First-principles data

Pb6S2SeTe3 (space group Cm)
functional: LDA
remark: doubtful: it includes the strain energy of another functional's geometry
enthalpy of mixing ΔH_mix from the Cm end members Pb2SeTe and Pb2STe: 5.441 meV/atom